Simulation summary

Q: What does GGA-PBEsol give for a Ge dopant on a Ti site in alpha-TiAu (on 1 of 16 sublattice sites)?
A: The energy of substitution is 0.73 eV.